Q: What does r2SCAN+rVV10 give for IrNaSe2 (space group #164)?
A: The mass per unit volume is 7.66 g/cm^3, the energy above the lowest-energy combination of other phases is -21 meV atom⁻¹ and the E_coh is 4.26 eV per atom.

Q: What does r2SCANh give for ZnCd7Te8 (space group #216)?
A: The mass per unit volume is 5.69 g/cm^3 and the energy above the lowest-energy combination of other phases is 7 meV atom⁻¹.